Computed values

MnFe4Ni3 (C2) / PET-OMat-S (machine-learned potential) / mean atomic volume: 11.0 Å³ per atom
rhombohedral TaK<sub>3</sub>SeTe<sub>3</sub> (R3m, No. 160) / hybrid DFT (HSE06) / average electron effective mass: 0.97 m_0
Cs2Sr2PAs (P4mm) / PBE0 / theoretical minimum direct energy gap: 2.572 eV
Sc5InN6 (P4/mmm) / DFT (PBEsol) / heat of formation: -1.70 eV per atom
orthorhombic GaIn<sub>4</sub>B<sub>2</sub>P<sub>7</sub> (Imm2, No. 44), (010) plane strained biaxially by +2% / DFT (r2SCAN) / optical transition energy (median): 4.334 eV / energy relative to the unstrained structure: 7.465 meV/atom / average in-plane normal stress (+ tensile, − compressive): 2.953 GPa
hexagonal WC (P6<sub>3</sub>/mmc, No. 194) / DFT (LDA) / transverse acoustic velocity v<sub>T</sub> in polycrystalline form: 4.157 km/s / Debye temperature from elastic constants: 631.7 K; vs lab value: WC (P-6m2): transverse speed of sound 4.18 km/s (ultrasonic), Debye temperature 453 K
Cs2SrF4 (I4/mmm) / DFT (r2SCAN) / theoretical minimum direct energy gap: 6.489 eV
rhombohedral Sn<sub>2</sub>Se<sub>3</sub> (R-3m, No. 166) / hybrid DFT (HSE06) (remark: doubtful: it includes the strain energy of another functional's geometry) / heat of formation: -0.33 eV per atom